DFT results

Calculations on CH₃CH₂I(ad) → CH₃CHI(ad) + H(ad) on EtCp/Ir(111) (EtCp precoverage 1.9 × 10¹⁴ cm⁻²) (1.61 nm² cell) with harmonic transition-state theory on optB88-vdW//rev-vdW-DF2 (remark: the same calculation in rev-vdW-DF2 missed its lab check on clean surfaces' barriers; may be too fast, as any rise to the separated fragments isn't counted; a reactant or product has no intact minimum) yield a log10 of the forward rate constant in s⁻¹ at 200 °C of 1.5, a log10 of the forward rate constant in s⁻¹ at 300 °C of 3.4 and a log10 of the forward rate constant in s⁻¹ at 400 °C of 4.8.

Calculations on the reaction Rh(CH2CHCHCH2)(Cp)* + H* → Rh(CH2CHCHCH2)* + CpH* on Rh(100) with harmonic transition-state theory on RPBE//rev-vdW-DF2 (remark: an adsorbate's ring lies on the surface, and has nearly left its metal; the saddle is only one stage's, and another may be higher; DFT didn't follow the whole path) yield a log10 of the forward rate constant in s⁻¹ at 200 °C, per site at unit coverages of 3.5, a log10 of the forward rate constant in s⁻¹ at 300 °C, per site at unit coverages of 5.1 and a log10 of the forward rate constant in s⁻¹ at 400 °C, per site at unit coverages of 6.2.

Calculations on Ni(CH₂CHCH₂)* → Ni(CH₂CHCH)* + H* on the Ni/Si-terminated NiSi(010) surface (lattice parameters b < a < c) with harmonic transition-state theory on rev-vdW-DF2 (remark: this method missed its lab check on barriers) yield a log10 of the forward rate constant in s⁻¹ at 200 °C of 5.8, a log10 of the forward rate constant in s⁻¹ at 300 °C of 7.0, a log10 of the forward rate constant in s⁻¹ at 400 °C of 7.9 and a log10 of the site-normalized backward rate constant in s⁻¹ at unit coverages, 300 °C of 8.2.

Calculations on the surface reaction Ru(cyclo[C(CHCH₃)CHCHCHCHCH])_ads → Ru_ads + cyclo[C(CHCH₃)CHCHCHCHCH]_ads on Ru(101̄1) with harmonic transition-state theory on r2SCAN+rVV10//rev-vdW-DF2 (remark: the same calculation in rev-vdW-DF2 missed its lab check on barriers; an adsorbate's ring lies on the surface, and has nearly left its metal; close to its periodic image, so may depend on the cell's size) yield a log10 of the forward rate constant in s⁻¹ at 200 °C of -0.1, a log10 of the forward rate constant in s⁻¹ at 300 °C of 2.1 and a log10 of the forward rate constant in s⁻¹ at 400 °C of 3.7.

With harmonic transition-state theory on RPBE//rev-vdW-DF2, we obtain for *HfBr₂ + *H → *HfBr + *HBr over Si-terminated HfSi(210) (cell axes b < c < a) (remark: the saddle is mainly another motion than the bond's breaking) a log10 of the forward rate constant in s⁻¹ at 200 °C, per site at unit coverages of -11.5, a log10 of the forward rate constant in s⁻¹ at 300 °C, per site at unit coverages of -7.0, a log10 of the forward rate constant in s⁻¹ at 400 °C, per site at unit coverages of -3.8 and a log10 of the site-normalized backward rate constant in s⁻¹ at unit coverages, 300 °C of 13.1.

With harmonic transition-state theory on optB88-vdW//rev-vdW-DF2, we obtain for the dissociation of adsorbed HCOOH into adsorbed COOH and H on I-precovered Mo(321) (5.4 I atoms per nm²) (1.11 nm² cell) (remark: the same calculation in rev-vdW-DF2 missed its lab check on clean surfaces' barriers; the layer rearranges into a higher form than its reference, and a lower one may exist; no saddle, as the path falls straight to the products) a log10 of the forward rate constant in s⁻¹ at 200 °C of 10.8, a log10 of the forward rate constant in s⁻¹ at 300 °C of 11.2, a log10 of the forward rate constant in s⁻¹ at 400 °C of 11.4 and a log10 of the site-normalized backward rate constant in s⁻¹ at unit coverages, 300 °C of 5.9.

Calculations on the reaction CHNH* → HCN* + H* on Al-terminated D023-ZrAl₃(110) with harmonic transition-state theory on optB88-vdW//rev-vdW-DF2 (remark: the same calculation in rev-vdW-DF2 missed its lab check on barriers) yield a log10 of the forward rate constant in s⁻¹ at 200 °C of 2.1, a log10 of the forward rate constant in s⁻¹ at 300 °C of 4.1, a log10 of the forward rate constant in s⁻¹ at 400 °C of 5.5 and a log10 of the site-normalized backward rate constant in s⁻¹ at unit coverages, 300 °C of 3.2.

Calculations on the reaction CHCHCHCHCO* + O* → CCHCHCHCO* + OH* on Pt(111) with harmonic transition-state theory on rev-vdW-DF2 (remark: this method missed its lab check on barriers) yield a log10 of the forward rate constant in s⁻¹ at 200 °C, per site at unit coverages of -1.3, a log10 of the forward rate constant in s⁻¹ at 300 °C, per site at unit coverages of 1.3, a log10 of the forward rate constant in s⁻¹ at 400 °C, per site at unit coverages of 3.1 and a log10 of the site-normalized backward rate constant in s⁻¹ at unit coverages, 300 °C of 0.8.

With harmonic transition-state theory on r2SCAN+rVV10//rev-vdW-DF2, we obtain for the reaction SiH2I2* → SiH2I* + I* on Si-terminated CoSi2(111) precovered with 0.7 iPr-dad per nm² (1.49 nm² cell, iPr-dad: 1,4-diisopropyl-1,4-diazabutadiene) (remark: the same calculation in rev-vdW-DF2 missed its lab check on clean surfaces' barriers; DFT didn't follow the whole path) a log10 of the forward rate constant in s⁻¹ at 200 °C of 5.0, a log10 of the forward rate constant in s⁻¹ at 300 °C of 6.3, a log10 of the forward rate constant in s⁻¹ at 400 °C of 7.2, a log10 of the site-normalized backward rate constant in s⁻¹ at unit coverages, 300 °C of -9.1 and a log10 of the unblocked reaction probability per gas-surface encounter at 300 °C (no blocking by the layer) of -5.1.

With harmonic transition-state theory on RPBE//rev-vdW-DF2, we obtain for the reaction Ta(CH3)3Cl2* → Ta(CH3)2Cl2* + CH3* on Al-terminated Al3Ta(110) precovered with 3.6 CH3CH(CH2)CH3 per nm² (1.4 nm² cell) (remark: may be too fast, as any rise to the separated fragments isn't counted; DFT didn't follow the whole path; the reactant is unbound in this method, so this means little) a log10 of the forward rate constant in s⁻¹ at 200 °C of -7.3, a log10 of the forward rate constant in s⁻¹ at 300 °C of -4.0 and a log10 of the forward rate constant in s⁻¹ at 400 °C of -1.6.

With harmonic transition-state theory on rev-vdW-DF2, we obtain for Ta(CH₃O)₄N* → Ta(CH₃O)₃N* + CH₃O* on the N-terminated ε-TaN(101̄1) surface (remark: this method missed its lab check on barriers) a log10 of the forward rate constant in s⁻¹ at 200 °C of 10.7, a log10 of the forward rate constant in s⁻¹ at 300 °C of 11.2, a log10 of the forward rate constant in s⁻¹ at 400 °C of 11.6 and a log10 of the site-normalized backward rate constant in s⁻¹ at unit coverages, 300 °C of -0.5.

Calculations on the reaction SiHBr3* → SiHBr2* + Br* on Si-terminated ZrSi2(021) (axes c < a < b) with harmonic transition-state theory on r2SCAN+rVV10//rev-vdW-DF2 (remark: the same calculation in rev-vdW-DF2 missed its lab check on barriers; the saddle is mainly another motion than the bond's breaking) yield a log10 of the forward rate constant in s⁻¹ at 200 °C of 10.5, a log10 of the forward rate constant in s⁻¹ at 300 °C of 10.8, a log10 of the forward rate constant in s⁻¹ at 400 °C of 11.0, a log10 of the site-normalized backward rate constant in s⁻¹ at unit coverages, 300 °C of -5.5 and a common logarithm of the reaction probability per molecule striking the surface from the gas at 300 °C of -1.9.

With harmonic transition-state theory on rev-vdW-DF2, we obtain for decomposition of adsorbed CH₂C(N)NC to adsorbed CH₂CN and adsorbed CN on Al/Ru-terminated RuAl(110) (remark: this method missed its lab check on barriers) a log10 of the forward rate constant in s⁻¹ at 200 °C of 4.8, a log10 of the forward rate constant in s⁻¹ at 300 °C of 6.5, a log10 of the forward rate constant in s⁻¹ at 400 °C of 7.7 and a log10 of the site-normalized backward rate constant in s⁻¹ at unit coverages, 300 °C of 4.9.

With harmonic transition-state theory on rev-vdW-DF2, we obtain for the reaction Al(N(CH3)2)3* → Al(N(CH3)2)2* + N(CH3)2* on Al-terminated θ-CuAl2(001) precovered with 8.2 Cl per nm² (1.83 nm² cell) (remark: this method missed its lab check on clean surfaces' barriers; the surface itself rearranges; the layer rearranges into a higher form than its reference, and a lower one may exist; getting through the layer probably has a higher barrier; only an estimate, as no saddle converged; may be too fast, as any rise to the separated fragments isn't counted) a log10 of the forward rate constant in s⁻¹ at 200 °C of -5.6, a log10 of the forward rate constant in s⁻¹ at 300 °C of -3.2, a log10 of the forward rate constant in s⁻¹ at 400 °C of -1.5 and a log10 of the unblocked reaction probability per gas-surface encounter at 300 °C (no blocking by the layer) of -14.0.

With harmonic transition-state theory on r2SCAN+rVV10//rev-vdW-DF2, we obtain for the surface step SiH₃N(CH₃)₂* → N(CH₃)₂* + SiH₃* on Si-terminated C54-TiSi₂(111) with a preadsorbed CH₃ coverage of 8.8 nm⁻² (1.36 nm² cell) (remark: the same calculation in rev-vdW-DF2 missed its lab check on clean surfaces' barriers; the surface itself rearranges; an adsorbed state may be short-lived; it may split as it lands; the barrier may be far too high, as the path may not begin at the reactant's lowest pose; the layer rearranges into a higher form than its reference, and a lower one may exist; may include a further rebuilding of the surface; the barrier may be far too high, as the top wasn't joined to the reactant; no saddle, as the path falls straight to the products; may be too fast, as any rise to the separated fragments isn't counted) a log10 of the forward rate constant in s⁻¹ at 200 °C of -13.4, a log10 of the forward rate constant in s⁻¹ at 300 °C of -9.4 and a log10 of the forward rate constant in s⁻¹ at 400 °C of -6.6.

Calculations on the reaction W(CH3)6* → W(CH3)5* + CH3* on Si-terminated tetragonal WSi2(112) precovered with 4.8 CH3 per nm² (1.24 nm² cell) with harmonic transition-state theory on rev-vdW-DF2 (remark: this method missed its lab check on clean surfaces' barriers; the layer rearranges into a higher form than its reference, and a lower one may exist; may be too fast, as any rise to the separated fragments isn't counted) yield a log10 of the forward rate constant in s⁻¹ at 200 °C of 0.5, a log10 of the forward rate constant in s⁻¹ at 300 °C of 2.6, a log10 of the forward rate constant in s⁻¹ at 400 °C of 4.0 and a log10 of the unblocked reaction probability per gas-surface encounter at 300 °C (no blocking by the layer) of -11.4.

With harmonic transition-state theory on optB88-vdW//rev-vdW-DF2, we obtain for the reaction Rh(Cp)* → Rh(cyclo[CCHCHCHCH])* + H* on Al/Rh-terminated RhAl(110) precovered with 2.0 Al(CH3) per nm² (1.01 nm² cell) (remark: the same calculation in rev-vdW-DF2 missed its lab check on clean surfaces' barriers) a log10 of the forward rate constant in s⁻¹ at 200 °C of 1.1, a log10 of the forward rate constant in s⁻¹ at 300 °C of 3.1 and a log10 of the forward rate constant in s⁻¹ at 400 °C of 4.6.

Calculations on the reaction AlH(CH3)2I* → AlH(CH3)I* + CH3* on Al/Cu-terminated η2-CuAl(001) (axes b < c < a) with harmonic transition-state theory on rev-vdW-DF2 (remark: this method missed its lab check on barriers; the saddle is mainly another motion than the bond's breaking) yield a log10 of the forward rate constant in s⁻¹ at 200 °C of 4.1, a log10 of the forward rate constant in s⁻¹ at 300 °C of 5.4, a log10 of the forward rate constant in s⁻¹ at 400 °C of 6.3 and a log10 of the site-normalized backward rate constant in s⁻¹ at unit coverages, 300 °C of 1.7.

With harmonic transition-state theory on RPBE//rev-vdW-DF2, we obtain for the reaction Cu(CF3C(O)CC(CF3)O)(cod)* → Cu(cod)* + CF3C(O)CC(CF3)O* on Cu(111) (cod: 1,5-cyclooctadiene) (remark: no saddle, as the path falls straight to the products) a log10 of the forward rate constant in s⁻¹ at 200 °C of 10.5, a log10 of the forward rate constant in s⁻¹ at 300 °C of 10.8 and a log10 of the forward rate constant in s⁻¹ at 400 °C of 11.0.

With harmonic transition-state theory on RPBE//rev-vdW-DF2, we obtain for the reaction Al(CH3CH(CH2)CH3)2(Me-amd)* → Al(CH3CH(CH2)CH3)2* + Me-amd* on Al-terminated NiAl(100) (Me-amd: N,N'-dimethylacetamidinate) a log10 of the forward rate constant in s⁻¹ at 200 °C of 11.9, a log10 of the forward rate constant in s⁻¹ at 300 °C of 12.3, a log10 of the forward rate constant in s⁻¹ at 400 °C of 12.6, a log10 of the site-normalized backward rate constant in s⁻¹ at unit coverages, 300 °C of 5.8 and a common logarithm of the reaction probability per molecule striking the surface from the gas at 300 °C of -4.1.

Calculations on the reaction HCO* → CO* + H* on Hf/N-terminated HfN(100) with harmonic transition-state theory on rev-vdW-DF2 (remark: this method missed its lab check on barriers; no saddle was found on the path) yield a log10 of the forward rate constant in s⁻¹ at 200 °C of 6.6, a log10 of the forward rate constant in s⁻¹ at 300 °C of 8.0, a log10 of the forward rate constant in s⁻¹ at 400 °C of 9.0 and a log10 of the site-normalized backward rate constant in s⁻¹ at unit coverages, 300 °C of 8.4.

With harmonic transition-state theory on r2SCAN+rVV10//rev-vdW-DF2, we obtain for the surface reaction CHCHCHCHCCH* + O* ⟶ CHCCHCHCCH* + OH* on the W(110) slab (remark: the same calculation in rev-vdW-DF2 missed its lab check on barriers) a log10 of the forward rate constant in s⁻¹ at 200 °C, per site at unit coverages of -5.0, a log10 of the forward rate constant in s⁻¹ at 300 °C, per site at unit coverages of -1.8, a log10 of the forward rate constant in s⁻¹ at 400 °C, per site at unit coverages of 0.5 and a log10 of the site-normalized backward rate constant in s⁻¹ at unit coverages, 300 °C of -0.4.

With harmonic transition-state theory on RPBE//rev-vdW-DF2, we obtain for the reaction H2* + Cl* → HCl* + H* on Ni-terminated δ-Ni2Si(100) (axes b < a < c) precovered with 5.7 Cl per nm² (1.05 nm² cell) a log10 of the forward rate constant in s⁻¹ at 200 °C, per site at unit coverages of 3.1, a log10 of the forward rate constant in s⁻¹ at 300 °C, per site at unit coverages of 4.7 and a log10 of the forward rate constant in s⁻¹ at 400 °C, per site at unit coverages of 5.9.

Calculations on the MoSi₂(110) surface step MoOI₄(a) → MoOI₃(a) + I(a) (tetragonal phase, Mo/Si-terminated) with harmonic transition-state theory on RPBE//rev-vdW-DF2 yield a log10 of the forward rate constant in s⁻¹ at 200 °C of 10.9, a log10 of the forward rate constant in s⁻¹ at 300 °C of 11.2, a log10 of the forward rate constant in s⁻¹ at 400 °C of 11.4, a log10 of the site-normalized backward rate constant in s⁻¹ at unit coverages, 300 °C of 4.8 and a common logarithm of the reaction probability per molecule striking the surface from the gas at 300 °C of 0.0.

With harmonic transition-state theory on rev-vdW-DF2, we obtain for the reaction Si2Cl6* → SiCl2SiCl3* + Cl* on Co/Si-terminated CoSi(100) precovered with 20.5 Co per nm² (1.17 nm² cell) (remark: this method missed its lab check on clean surfaces' barriers; it may split as it lands; may be too fast, as any rise to the separated fragments isn't counted; further bonds break past the saddle) a log10 of the forward rate constant in s⁻¹ at 200 °C of 11.2, a log10 of the forward rate constant in s⁻¹ at 300 °C of 11.4 and a log10 of the forward rate constant in s⁻¹ at 400 °C of 11.6.